{"compound": "gaseous SnCl2(OiPr)", "system": "name: dichloro(isopropoxo)tin", "method": "binary-encounter-Bethe (BEB) theory on Hartree-Fock orbitals with an ωB97M-V threshold", "remark": "not checked against measurements", "total electron-impact ionization cross section at 70 eV [Å²]": 18.3, "total electron-impact ionization cross section at 100 eV [Å²]": 17.9, "total electron-impact ionization cross section at 200 eV [Å²]": 14.1, "total electron-impact ionization cross section at 500 eV [Å²]": 8.22, "total electron-impact ionization cross section at 1000 eV [Å²]": 4.97}
{"compound": "gaseous SnMe3(NH2)", "system": "name: amidotrimethyltin", "method": "binary-encounter-Bethe (BEB) theory on Hartree-Fock orbitals with an ωB97M-V threshold", "remark": "not checked against measurements", "total electron-impact ionization cross section at 70 eV [Å²]": 15.4, "total electron-impact ionization cross section at 100 eV [Å²]": 14.8, "total electron-impact ionization cross section at 200 eV [Å²]": 11.5, "total electron-impact ionization cross section at 500 eV [Å²]": 6.65, "total electron-impact ionization cross section at 1000 eV [Å²]": 4.00}
{"compound": "gaseous MoH3", "system": "name: molybdenum trihydride", "method": "binary-encounter-Bethe (BEB) theory on Hartree-Fock orbitals with an ωB97M-V threshold", "remark": "not checked against measurements; Hartree-Fock's electronic state may differ from DFT's", "total electron-impact ionization cross section at 70 eV [Å²]": 6.80, "total electron-impact ionization cross section at 100 eV [Å²]": 6.46, "total electron-impact ionization cross section at 200 eV [Å²]": 5.01, "total electron-impact ionization cross section at 500 eV [Å²]": 2.91, "total electron-impact ionization cross section at 1000 eV [Å²]": 1.75}
{"compound": "gaseous SI", "system": "name: sulfur monoiodide", "method": "binary-encounter-Bethe (BEB) theory on Hartree-Fock orbitals with an ωB97M-V threshold", "remark": "not checked against measurements", "total electron-impact ionization cross section at 70 eV [Å²]": 8.52, "total electron-impact ionization cross section at 100 eV [Å²]": 7.84, "total electron-impact ionization cross section at 200 eV [Å²]": 5.73, "total electron-impact ionization cross section at 500 eV [Å²]": 3.15, "total electron-impact ionization cross section at 1000 eV [Å²]": 1.86}
{"compound": "gaseous Cu(hfac)(vtms)", "system": "name: (hexafluoroacetylacetonato)(vinyltrimethylsilane)copper", "method": "binary-encounter-Bethe (BEB) theory on Hartree-Fock orbitals with an ωB97M-V threshold", "remark": "not checked against measurements; its ionization threshold is unsure; Hartree-Fock's electronic state may differ from DFT's", "total electron-impact ionization cross section at 70 eV [Å²]": 30.8, "total electron-impact ionization cross section at 100 eV [Å²]": 32.1, "total electron-impact ionization cross section at 200 eV [Å²]": 28.3, "total electron-impact ionization cross section at 500 eV [Å²]": 18.2, "total electron-impact ionization cross section at 1000 eV [Å²]": 11.5}
{"compound": "gaseous Ir(O)H2", "system": "name: dihydridooxoiridium", "method": "binary-encounter-Bethe (BEB) theory on Hartree-Fock orbitals with an ωB97M-V threshold", "remark": "not checked against measurements; Hartree-Fock's electronic state may differ from DFT's", "total electron-impact ionization cross section at 70 eV [Å²]": 7.30, "total electron-impact ionization cross section at 100 eV [Å²]": 7.28, "total electron-impact ionization cross section at 200 eV [Å²]": 6.06, "total electron-impact ionization cross section at 500 eV [Å²]": 3.71, "total electron-impact ionization cross section at 1000 eV [Å²]": 2.29}
{"compound": "gaseous Ga(NH2)3", "system": "name: triamidogallium", "method": "binary-encounter-Bethe (BEB) theory on Hartree-Fock orbitals with an ωB97M-V threshold", "remark": "not checked against measurements", "total electron-impact ionization cross section at 70 eV [Å²]": 10.3, "total electron-impact ionization cross section at 100 eV [Å²]": 10.3, "total electron-impact ionization cross section at 200 eV [Å²]": 8.52, "total electron-impact ionization cross section at 500 eV [Å²]": 5.31, "total electron-impact ionization cross section at 1000 eV [Å²]": 3.34}
{"compound": "gaseous Y(NH2)3", "system": "name: triamidoyttrium", "method": "binary-encounter-Bethe (BEB) theory on Hartree-Fock orbitals with an ωB97M-V threshold", "remark": "not checked against measurements; Hartree-Fock's electronic state may differ from DFT's", "total electron-impact ionization cross section at 70 eV [Å²]": 12.6, "total electron-impact ionization cross section at 100 eV [Å²]": 12.3, "total electron-impact ionization cross section at 200 eV [Å²]": 9.83, "total electron-impact ionization cross section at 500 eV [Å²]": 5.81, "total electron-impact ionization cross section at 1000 eV [Å²]": 3.53}
{"compound": "gaseous Cu(hfac)", "system": "name: (hexafluoroacetylacetonato)copper", "method": "binary-encounter-Bethe (BEB) theory on Hartree-Fock orbitals with an ωB97M-V threshold", "remark": "not checked against measurements; its ionization threshold is unsure; Hartree-Fock's electronic state may differ from DFT's", "total electron-impact ionization cross section at 70 eV [Å²]": 16.4, "total electron-impact ionization cross section at 100 eV [Å²]": 17.7, "total electron-impact ionization cross section at 200 eV [Å²]": 16.7, "total electron-impact ionization cross section at 500 eV [Å²]": 11.3, "total electron-impact ionization cross section at 1000 eV [Å²]": 7.33}
{"compound": "gaseous B(NH2)", "system": "name: amidoboron", "method": "binary-encounter-Bethe (BEB) theory on Hartree-Fock orbitals with an ωB97M-V threshold", "remark": "not checked against measurements", "total electron-impact ionization cross section at 70 eV [Å²]": 4.62, "total electron-impact ionization cross section at 100 eV [Å²]": 4.44, "total electron-impact ionization cross section at 200 eV [Å²]": 3.46, "total electron-impact ionization cross section at 500 eV [Å²]": 2.02, "total electron-impact ionization cross section at 1000 eV [Å²]": 1.22}
{"compound": "gaseous NMe2", "system": "name: dimethylaminyl radical", "method": "binary-encounter-Bethe (BEB) theory on Hartree-Fock orbitals with an ωB97M-V threshold", "remark": "not checked against measurements; its ionization threshold is unsure", "total electron-impact ionization cross section at 70 eV [Å²]": 7.40, "total electron-impact ionization cross section at 100 eV [Å²]": 7.31, "total electron-impact ionization cross section at 200 eV [Å²]": 5.90, "total electron-impact ionization cross section at 500 eV [Å²]": 3.49, "total electron-impact ionization cross section at 1000 eV [Å²]": 2.12}
{"compound": "gaseous CoO", "system": "name: cobalt monoxide", "method": "binary-encounter-Bethe (BEB) theory on Hartree-Fock orbitals with an ωB97M-V threshold", "remark": "not checked against measurements; Hartree-Fock's electronic state may differ from DFT's", "total electron-impact ionization cross section at 70 eV [Å²]": 4.47, "total electron-impact ionization cross section at 100 eV [Å²]": 4.52, "total electron-impact ionization cross section at 200 eV [Å²]": 3.97, "total electron-impact ionization cross section at 500 eV [Å²]": 2.64, "total electron-impact ionization cross section at 1000 eV [Å²]": 1.70}
{"compound": "gaseous CHF2", "system": "name: difluoromethyl radical", "method": "binary-encounter-Bethe (BEB) theory on Hartree-Fock orbitals with an ωB97M-V threshold", "remark": "not checked against measurements", "total electron-impact ionization cross section at 70 eV [Å²]": 3.63, "total electron-impact ionization cross section at 100 eV [Å²]": 3.91, "total electron-impact ionization cross section at 200 eV [Å²]": 3.60, "total electron-impact ionization cross section at 500 eV [Å²]": 2.38, "total electron-impact ionization cross section at 1000 eV [Å²]": 1.51}
{"compound": "gaseous Nb(NtBu)Cl3", "system": "name: (tert-butylimido)trichloroniobium", "method": "binary-encounter-Bethe (BEB) theory on Hartree-Fock orbitals with an ωB97M-V threshold", "remark": "not checked against measurements; Hartree-Fock's electronic state may differ from DFT's", "total electron-impact ionization cross section at 70 eV [Å²]": 24.6, "total electron-impact ionization cross section at 100 eV [Å²]": 24.0, "total electron-impact ionization cross section at 200 eV [Å²]": 19.1, "total electron-impact ionization cross section at 500 eV [Å²]": 11.2, "total electron-impact ionization cross section at 1000 eV [Å²]": 6.76}
{"compound": "gaseous Ti(CH2SiMe3)Cl3", "system": "name: trichloro(trimethylsilylmethyl)titanium", "method": "binary-encounter-Bethe (BEB) theory on Hartree-Fock orbitals with an ωB97M-V threshold", "remark": "not checked against measurements; Hartree-Fock's electronic state may differ from DFT's", "total electron-impact ionization cross section at 70 eV [Å²]": 25.7, "total electron-impact ionization cross section at 100 eV [Å²]": 25.0, "total electron-impact ionization cross section at 200 eV [Å²]": 19.6, "total electron-impact ionization cross section at 500 eV [Å²]": 11.4, "total electron-impact ionization cross section at 1000 eV [Å²]": 6.88}
{"compound": "gaseous RuMeCl", "system": "name: chloro(methyl)ruthenium", "method": "binary-encounter-Bethe (BEB) theory on Hartree-Fock orbitals with an ωB97M-V threshold", "remark": "not checked against measurements; Hartree-Fock's electronic state may differ from DFT's; a ground state's spin is unsure", "total electron-impact ionization cross section at 70 eV [Å²]": 11.0, "total electron-impact ionization cross section at 100 eV [Å²]": 10.7, "total electron-impact ionization cross section at 200 eV [Å²]": 8.50, "total electron-impact ionization cross section at 500 eV [Å²]": 5.03, "total electron-impact ionization cross section at 1000 eV [Å²]": 3.06}